First-principles data

Q: What does PET-OMat-S (machine-learned potential) give for hexagonal Ho-Fe-Zn compound HoFe3Zn2 (P6/mmm) (remark: without LO-TO splitting)?
A: The highest Γ-point phonon frequency is 291 cm-1.